Calculated properties

Calculations on NbS2 in I41/a with r²SCAN yield a volume of 20.6 Å³/atom. With MACE-MPA-0 (machine-learned potential), we obtain for copper yttrium manganese selenide (Cu₂YMnSe₄) in I-42m, #121 a volume of 24.8 Å³/atom. With r²SCAN, we obtain for copper cadmium tin telluride (Cu₂CdSnTe₄) in I-42m, #121 (+1.5% uniaxial strain along [100]) a volume of 30.4 Å³/atom. Calculations on Mo₂S₂SeTe in P3m1, #156 (-1% biaxial strain in the (0001) plane) with rev-vdW-DF2 yield a mean electron mass of 0.55 m_e. Calculations on Fe9Co2Ni in P4/mmm with LDA (remark: doubtful: it includes the strain energy of another functional's geometry) yield an energy of formation of 0.10 eV/atom. Calculations on niobium carbide (Nb₃C₄) in Immm, #71 (on the lattice of Nb3B4) with HSE06 yield a density of states within about 0.2 eV of the Fermi level of 0.324 states/eV per atom. With PBEsol, we obtain for Zr₄AsP₃ in Pm-3m, #221 (on the lattice of Am4AsP3) a mean distance to the nearest neighbour of 2.840 Å and a mean distance from the Zr site to its 6 nearest neighbours of 2.840 Å. Calculations on tantalum niobium molybdenum carbide (Ta₃Nb₂MoC₆) in P3m1, #156 with PBEsol yield a density of states within about 0.4 eV of the Fermi level of 0.385 states/eV per atom. With PET-OMat-S (machine-learned potential), we obtain for AgCuCdSiSe4 in I-4 a shear modulus (Hill average) of 19.81 GPa, a Young's modulus (Hill average) of 52.98 GPa, an elastic constant C11 of 72.03 GPa, an elastic constant C12 of 48.29 GPa, an elastic constant C13 of 44.87 GPa and an elastic constant C33 of 68.45 GPa. With PET-OMat-S (machine-learned potential), we obtain for TaNbW₆ intermetallic in Cmmm, #65 a shear modulus (Hill average) of 104.6 GPa, a Young's modulus (Hill average) of 277.3 GPa, a Poisson's ratio (Hill average) of 0.326, a longitudinal speed of sound in a polycrystal of 4.849 km/s, a transverse speed of sound in a polycrystal of 2.466 km/s and an elastic Debye temperature of 322.4 K. Calculations on lanthanum iron rhodium oxide (La₂FeRhO₆) in R-3, #148 with HSEsol yield a largest spin moment on one atom of 4.140 μB and a median energy of the optical transitions of 7.131 eV. Calculations on C₆H₂F₄O₂ in P2₁/c, #14 (at 2 GPa) with HSE06+D3 yield a calculated band gap of 4.33 eV.